First-principles data

Crystal	System	Functional	Remark	Result
amorphous Ga-Zn oxide (Ga:Zn = 1:5)	Zn atom (bonded to 4 O; 2.57 Å from the defect) at interstitial H (charge +1; as a hydroxyl; nearest metals Zn at 2.3 Å, Zn at 2.5 Å, Zn at 2.5 Å, Zn at 2.6 Å and Zn at 2.7 Å)	r2SCAN	such values missed their lab check; a learned potential made the glass	C_Q(⁶⁷Zn) -19.5 MHz; EFG asymmetry parameter η 0.81
amorphous Ga-Zn oxide (Ga:Zn = 1:2)	Zn atom (bonded to 4 O at 1.94 to 2.03 Å) (the higher in coupling of 2 such), defect-free, quenched sample 5	r2SCAN with semicore states	such values missed their lab check; a learned potential made the glass	C_Q(⁶⁷Zn) 22.0 MHz
amorphous Ga-Zn-O with Ga:Zn = 2:1	Zn atom (bonded to 4 O at 1.94 to 2.03 Å), defect-free, quenched sample 5	r2SCAN with semicore states	such values missed their lab check; a learned potential made the glass	C_Q(⁶⁷Zn) 11.5 MHz
amorphous In-Zn oxide (In:Zn = 1:5)	Zn atom (bonded to 4 O at 1.96 to 2.16 Å), defect-free, quenched sample 6	LAK on r2SCAN geometries	such values missed their lab check; a learned potential made the glass	C_Q(⁶⁷Zn) -24.3 MHz
In-Ga-Zn oxide (amorphous, 1:1:2 metal atomic ratio)	Zn atom (bonded to 5 O; 3.86 Å from the defect) at an O vacancy with one H 2.2 Å away (charge -1; as H on metal; the missing O was bonded to 2 Ga and 1 Zn; the metals nearest to the vacant site are Ga at 1.6 Å, Zn at 1.7 Å, Ga at 2.7 Å, Zn at 3.1 Å and Zn at 3.2 Å)	LAK on r2SCAN geometries	such values missed their lab check; a learned potential made the glass; metals trap two of the electrons, and in HSE06 such forms are almost never as stable as charge +1; includes a lasting rearrangement of the glass	C_Q(⁶⁷Zn) 21.2 MHz
In-Ga-Zn oxide (amorphous, 2:1:3 metal atomic ratio)	Zn atom (bonded to 5 O; 2.54 Å from the defect) at interstitial H (charge -1; as a hydroxyl; nearest metals Zn at 2.3 Å, Zn at 2.4 Å, Zn at 2.5 Å, Zn at 2.6 Å and In at 2.8 Å)	HSE06 on r2SCAN geometries	such values missed their lab check; a learned potential made the glass; metals trap two of the electrons, and in HSE06 such forms are almost never as stable as charge +1; includes a lasting rearrangement of the glass	C_Q(⁶⁷Zn) 26.2 MHz
amorphous In-Zn oxide (In:Zn = 1:3)	Zn atom (bonded to 4 O; 3.70 Å from the defect) at an O vacancy holding one H (charge +1; as H on metal; the missing O was bonded to 1 In and 3 Zn; nearest metals Zn at 1.8 Å, In at 2.1 Å, Zn at 2.5 Å, Zn at 2.6 Å and Zn at 2.9 Å)	LAK on r2SCAN geometries	such values missed their lab check; a learned potential made the glass	C_Q(⁶⁷Zn) -23.3 MHz
amorphous Ga-Zn-O with Ga:Zn = 1:1	Zn atom (bonded to 4 O at 1.90 to 2.06 Å) (the higher in coupling of 2 such), defect-free, quenched sample 3	r2SCAN with semicore states	such values missed their lab check; a learned potential made the glass	C_Q(⁶⁷Zn) 25.1 MHz
amorphous In-Ga-Zn oxide (In:Ga:Zn = 1:3:6)	Zn atom (bonded to 4 O; 2.42 Å from the defect) at interstitial H (charge -1; as a hydroxyl; nearest metals Zn at 2.4 Å, Ga at 2.4 Å, Ga at 2.6 Å, Ga at 2.8 Å and Zn at 3.1 Å)	r2SCAN	such values missed their lab check; a learned potential made the glass; metals trap two of the electrons, and in HSE06 such forms are almost never as stable as charge +1; the sign means little, as η is near 1	C_Q(⁶⁷Zn) 19.3 MHz; EFG asymmetry parameter η 0.99
amorphous In-Zn-O with In:Zn = 1:2	Zn atom (bonded to 5 O at 2.01 to 2.22 Å), defect-free, quenched sample 5	r2SCAN with semicore states	such values missed their lab check; a learned potential made the glass	C_Q(⁶⁷Zn) 25.4 MHz
In-Ga-Zn oxide (amorphous, 5:1:6 metal atomic ratio)	Zn atom (bonded to 4 O; 3.81 Å from the defect) at interstitial H (charge -1; as a hydroxyl; nearest metals In at 2.7 Å, Zn at 2.7 Å, Ga at 2.8 Å, Zn at 2.8 Å and Zn at 3.3 Å)	r2SCAN	such values missed their lab check; a learned potential made the glass; it may ionize in a larger cell; metals trap two of the electrons, and in HSE06 such forms are almost never as stable as charge +1	C_Q(⁶⁷Zn) 16.1 MHz; EFG asymmetry parameter η 0.23
amorphous In-Zn-O with In:Zn = 1:1	Zn atom (bonded to 5 O; 3.34 Å from the defect) at interstitial H (charge -1; as a hydroxyl; nearest metals Zn at 2.3 Å, Zn at 2.5 Å, In at 2.8 Å, Zn at 3.3 Å and In at 3.3 Å)	HSE06 on r2SCAN geometries	such values missed their lab check; a learned potential made the glass; it may ionize in a larger cell; metals trap two of the electrons, and in HSE06 such forms are almost never as stable as charge +1	C_Q(⁶⁷Zn) 19.5 MHz